Formula & Space group & Functional & Result \\
\hline
PbRuTeO6 & P312 & MACE-MPA-0 (machine-learned potential) & cell volume per atom 15 A^3/atom \\
monoclinic HgAg$_2$SiSeTe$_3$ & Cm, No. 8 & r²SCAN+D3(BJ) & cell volume per atom 29 A^3/atom \\
monoclinic Pt$_2$TaS$_3$Te$_2$Se & Cm, No. 8 & HSE06+D3(BJ) & DOS near E$_F$ (about ±0.4 eV) 0.299 states/eV per atom; ΔE$_{mix}$ vs. Cm TaPt$_2$S$_3$Se$_3$ and Cm TaPt$_2$S$_3$Te$_3$ -20.34 meV per atom \\
orthorhombic LuAcSe$_3$ & Cmcm, No. 63 & MACE-MPA-0 (machine-learned potential) & cell volume per atom 28 A^3/atom \\